DFT results

Compound	Symmetry	System	Functional	Near-Fermi-level density of states (DOS, window half-width ≈ 0.2 eV) [states/eV per atom]
Hf3Ir2CuAl3 (10-10) surface	No. 189	18.6 Å thick film	DFT-HSE06	0.272
VMo2	-	(010)-oriented film, roughly 11 Å in thickness, a {110} face of the cubic parent, outermost vanadium substituted with chromium	rMS-RPBEl	0.783
ZrTaSi	-	(001)-oriented film, ≈7-Å-thick layer, indices in the ordered crystal's lattice basis	DFT-PBEsol	0.697
SrScSn (100) surface	No. 129	4.8 Å thick film	DFT-r2SCAN	1.665